transition-state theory on r2SCAN+rVV10 run on amorphous SiO2 with 4.1 OH per nm², reaction O-H* + Cu(dmap)2 → O-Cu(dmap)* + Hdmap (Cu(dmap)2 = bis(1-dimethylamino-2-propoxo)copper), 1.45 nm² cell, gas at 10 Pa (remark: not checked against measurements; one patch of a glass that a learned potential made; the slab has a lower form) finished: activation energy from the local Arrhenius slope for gaseous product desorption at 250 °C = 1.05 eV, log10 of the pre-exponential of the product desorption step in s⁻¹ at 250 °C = 19.1, log10(k_des/s⁻¹) of the gaseous product at 250 °C = 9.0
transition-state theory on ωB97M-V//r2SCAN+rVV10 run on amorphous HfO₂ surface bearing 6.7 OH groups per nm², reaction C8H11O3Si* + H* → C8H12O3Si at a full inhibitor layer of trimethoxy(phenyl)silane (bound by SiPh(OMe)3 + H* → SiC8H11O2* + CH4O; 2.5 per nm²), 1.19 nm² supercell (remark: r2SCAN+rVV10 missed its lab check on layers' densities and losses; one patch of a glass that a learned potential made; with estimated vibrations) finished: activation energy from the local Arrhenius slope for gaseous product desorption at 250 °C = 1.43 eV, log10(k_des/s⁻¹) of the gaseous product at 250 °C = 6.5